Simulation summary

hydroxylated wurtzite ZnO(0001), with 5.6 bridging OH per nm², ordered monolayer of the silanetriol C18H40O3Si (O-H* + R-Si(OH)3 → O-Si(OH)2R* + H2O, R = octadecyl), 3.7 molecules per nm², 2 per cell | optB88-vdW on rev-vdW-DF2 geometries (remark: not checked against measurements; the polar slab has an unscreened field; the silanes aren't cross-linked; protons moved, so the layer isn't quite the equation's product; includes a rearrangement of the surface) | reaction energy per molecule (from the uncoated surface and the gas, negative if favourable) -3.65 eV